Within r2SCAN+rVV10, the reaction Se (adatom) + Ge (top layer) → Se (top layer) + Ge (adatom) (incorporation of an adatom) on clean Ge(001)-(2×1) surface (surface cell area 2.56 nm²) is found to have an avg. Se-substrate bond distance (adatom) of 2.41 Å and a bond length averaged over the top-layer Se atom's bonds to the host lattice of 2.56 Å.